| Compound | Symmetry | Functional | Theoretical smallest valence-to-conduction band gap at the same k-point [eV] |
|---|---|---|---|
| BeZn2CdTe4 | P-42m | HISS | 2.616 |